First-principles data

r²SCAN gives an O atom (neighbours Ga at 1.85 Å (which has 3 O), In at 2.05 Å (5 O), In at 2.15 Å (5 O); 2.79 Å from the defect) at an O vacancy (charge +1; the missing O was bonded to 1 Ga and 3 Zn; nearest metals Ga at 1.8 Å, Zn at 2.5 Å, Zn at 2.5 Å, Zn at 2.7 Å and Zn at 3.7 Å) in a-InGaZnO<sub>4</sub> (low density, 5.24 g/cc) (remark: a learned potential made the glass; this form is never the stable one in HSE06) a s-orbital spin population in the atom's PAW sphere of 0.008 electrons and a p-projected spin density integrated over the atomic PAW sphere of 0.066 electrons.